{"formula": "N-adatom 2×2 surface of GaN(0001), covered with H", "case": "neutral P atom on N's site, 1.05 nm² slab cell", "xc": "ωB97M-V//r2SCAN+rVV10", "remark": "r2SCAN+rVV10 missed its lab check", "segregation energy from layer 6 to the adatom position, negative if favored [eV]": -2.46, "total-energy difference E_2nd layer − E_6th layer [eV]": -3.31, "segregation energy from the sixth to the fourth atomic layer, negative if favourable [eV]": -0.26}